Computed values

Compound  Symmetry  Theory  Total magnetic moment per atom [μB/atom]
NiAgC4N4  Cmcm  PBEsol+SOC  0.00